Calculated properties

Within r2SCAN+SOC, Ba2Ag3GaAl4 intermetallic in P-4m2 is found to have a density of electronic states g(E) within roughly 0.4 eV on either side of the Fermi level of 0.531 states/eV per atom.
N substituting for C (site 3 of 5) in Nb2Si3C5 in P3m1 (1 in 20) was studied in rev-vdW-DF2, where its density of electronic states g(E) within roughly 0.4 eV on either side of the Fermi level equals 0.335 states/eV per atom.
Within HSE06 hybrid DFT, scandium substituting for calcium (Sc_Ca) (next to 6 Ga and 2 Ni) in Ca3NiGa3 intermetallic in P-1 (1 in 12) is found to have a density of electronic states g(E) within roughly 0.4 eV on either side of the Fermi level of 0.477 states/eV per atom.
Within r2SCAN+SOC, hafnium substituting for tantalum (Hf_Ta) (next to 5 Pd and 9 Ta) in Ta5Pd2 intermetallic in I4/mmm (1 in 25) is found to have a density of electronic states g(E) within roughly 0.4 eV on either side of the Fermi level of 0.837 states/eV per atom.
Within TPSS, ZrTiTe3 in P21/m is found to have a density of electronic states g(E) within roughly 0.4 eV on either side of the Fermi level of 0.706 states/eV per atom.
Neutral strontium on the indium site (Sr_In) (5-fold site) in Sr3In7Ga4 intermetallic in P-1 (28-atom cell) was studied in HSE06 hybrid DFT, where its density of electronic states g(E) within roughly 0.4 eV on either side of the Fermi level equals 0.311 states/eV per atom.
Within r2SCAN+rVV10+SOC, CaSb3 in C2/m is found to have a density of electronic states g(E) within roughly 0.4 eV on either side of the Fermi level of 0.181 states/eV per atom.
Within AM05, B4 Co9 P2 Pd1 in C2/m (far pair) is found to have a density of electronic states g(E) within roughly 0.4 eV on either side of the Fermi level of 1.004 states/eV per atom, a spin polarization near the Fermi level of -13.72 %, a net magnetic moment of the simulation cell (spin only) of 4.307 μB and a largest local spin magnetic moment μ_spin of 0.399 μB.
Within r2SCAN+SOC, Al substituting for Co in HfCoSi in Pnma (25% Al) is found to have a density of electronic states g(E) within roughly 0.4 eV on either side of the Fermi level of 0.502 states/eV per atom.
Co2Ag2Cu intermetallic in R3m was studied in DFT (PBEsol), where its density of electronic states g(E) within roughly 0.4 eV on either side of the Fermi level equals 0.957 states/eV per atom, its spin polarization near the Fermi level equals -69.05 % and its largest local spin magnetic moment μ_spin equals 1.748 μB.
Within r2SCAN meta-GGA, vanadium substituting for molybdenum in As1 Mo1 P3 Ta3 in Amm2 (25% V) is found to have a density of electronic states g(E) within roughly 0.4 eV on either side of the Fermi level of 0.304 states/eV per atom.
Copper substituting for nickel (Cu_Ni) (4-fold site) in CaLa2Ni4Ga2 intermetallic in C2/m (1 in 12) was studied in DFT (PBEsol), where its density of electronic states g(E) within roughly 0.4 eV on either side of the Fermi level equals 0.646 states/eV per atom.
Within r2SCAN+rVV10, FePtCu2 in I-4m2 is found to have a density of electronic states g(E) within roughly 0.4 eV on either side of the Fermi level of 0.558 states/eV per atom, a spin polarization near the Fermi level of -55.68 % and a largest local spin magnetic moment μ_spin of 3.346 μB.
Within DFT (PBEsol), Sr substituting for Ba in BaPtCu in P-6m2 (1 in 8) is found to have a density of electronic states g(E) within roughly 0.4 eV on either side of the Fermi level of 0.432 states/eV per atom.
Within DFT (PBEsol), nitrogen substituting for oxygen (N_O) (site 4 of 4) in titanium vanadium oxide (Ti3VO8) in P2/m (1 in 32) is found to have a density of electronic states g(E) within roughly 0.4 eV on either side of the Fermi level of 0.206 states/eV per atom, a spin polarization near the Fermi level of 75.11 %, a net magnetic moment of the simulation cell (spin only) of 3 μB and a largest local spin magnetic moment μ_spin of 0.646 μB.
Zr3In2Al intermetallic in P4/mmm was studied in r2SCAN+SOC, where its density of electronic states g(E) within roughly 0.4 eV on either side of the Fermi level equals 0.644 states/eV per atom.
Molybdenum substituting for chromium (Mo_Cr) in cubic Laves phase TaCr2 (1 in 16) was studied in HISS+SOC, where its density of electronic states g(E) within roughly 0.4 eV on either side of the Fermi level equals 0.531 states/eV per atom.
Within HISS, a neutral O interstitial in CaMg3Bi3 in R-3 (28-atom cell) is found to have a density of electronic states g(E) within roughly 0.4 eV on either side of the Fermi level of 0.241 states/eV per atom.
Within DFT (PBEsol), silver substituting for magnesium (Ag_Mg) in Mg4IrCu intermetallic in I422 (1 in 32) is found to have a density of electronic states g(E) within roughly 0.4 eV on either side of the Fermi level of 0.291 states/eV per atom.
Neutral iridium on the tantalum site (Ir_Ta) in Ta2Ir2Au intermetallic in P4/mbm (30-atom cell) was studied in DFT-LDA, where its density of electronic states g(E) within roughly 0.4 eV on either side of the Fermi level equals 0.581 states/eV per atom.
Mg5YAg6 intermetallic in P2/m was studied in DFT-LDA, where its density of electronic states g(E) within roughly 0.4 eV on either side of the Fermi level equals 0.353 states/eV per atom.
Within optB88-vdW, lanthanum substituting for strontium (La_Sr) in Ba5Sr4Ca4 intermetallic in P-1 (1 in 8) is found to have a density of electronic states g(E) within roughly 0.4 eV on either side of the Fermi level of 1.513 states/eV per atom.
A neutral missing manganese atom (V_Mn) (4-fold site) in lanthanum manganese oxide (LaMn7O12) in Im-3 (40-atom cell) was studied in r2SCAN meta-GGA, where its density of electronic states g(E) within roughly 0.4 eV on either side of the Fermi level equals 0.173 states/eV per atom, its spin polarization near the Fermi level equals 99.99 %, its net magnetic moment of the simulation cell (spin only) equals 49 μB and its largest local spin magnetic moment μ_spin equals 3.632 μB.
Within r2SCAN meta-GGA, ZrPd14Bi intermetallic in P4/mmm is found to have a density of electronic states g(E) within roughly 0.4 eV on either side of the Fermi level of 0.937 states/eV per atom.
Within optB88-vdW, a neutral missing palladium atom (V_Pd) in Sc2PdCu intermetallic in Fm-3m (32-atom cell) is found to have a density of electronic states g(E) within roughly 0.4 eV on either side of the Fermi level of 0.837 states/eV per atom.
Tungsten substituting for titanium (W_Ti) (5-fold site) in titanium nitride (Ti4N3) in Cmmm (1 in 16) was studied in r2SCAN meta-GGA, where its density of electronic states g(E) within roughly 0.4 eV on either side of the Fermi level equals 0.483 states/eV per atom.
Within r2SCAN meta-GGA, thallium substituting for tin (Tl_Sn) in lanthanum tin oxide (La5Sn2O12) in C2/m (1 in 4) is found to have a density of electronic states g(E) within roughly 0.4 eV on either side of the Fermi level of 0.910 states/eV per atom.
Within r2SCAN meta-GGA, cadmium substituting for scandium (Cd_Sc) (next to 2 In, 2 Mg and 8 Sc) in MgSc6In intermetallic in P4/mmm (1 in 24) is found to have a density of electronic states g(E) within roughly 0.4 eV on either side of the Fermi level of 1.332 states/eV per atom.
Within DFT-LDA, calcium manganese nickel arsenide (Ca2MnNi4As3) in P-4m2 (remark: not the ground state) is found to have a density of electronic states g(E) within roughly 0.4 eV on either side of the Fermi level of 0.659 states/eV per atom, a spin polarization near the Fermi level of 1.00 % and a largest local spin magnetic moment μ_spin of 3.776 μB.
Within r2SCAN meta-GGA, AgCu8In3 intermetallic in P3m1 is found to have a density of electronic states g(E) within roughly 0.4 eV on either side of the Fermi level of 0.297 states/eV per atom.
Within rev-vdW-DF2, niobium tungsten molybdenum telluride (NbW2MoTe8) in Pmm2 (remark: doubtful: the average over energy may be far from the value at the Fermi level itself, and can even change the other way) is found to have a density of electronic states g(E) within roughly 0.4 eV on either side of the Fermi level of 0.389 states/eV per atom.
A neutral Y-on-Pd antisite (11-fold site) in LaYPd4Al2 in P-6m2 (32-atom cell) was studied in r2SCAN meta-GGA, where its density of electronic states g(E) within roughly 0.4 eV on either side of the Fermi level equals 0.562 states/eV per atom.